1. β-Ga2O3 in C2/m, substitutional fluorine on the oxygen site next to substitutional titanium on the gallium site, charge +1, spin 1/2, on the O site with 3 Ga at a mean 1.91 Å and the Ga site with 6 O at a mean 2.00 Å, about C1 symmetry, nucleus: F with 1 Ga at 1.93 Å and 1 Ti at 2.14 Å, part of the defect, 2.14 Å from the atom with the most spin: HSE06 (remark: in a test radical the isotropic part was over 25% off the all-electron value) isotropic ¹⁹F hyperfine coupling a -4.88 MHz, axial ¹⁹F hyperfine coupling b (A∥ = a + 2b) 12.5 MHz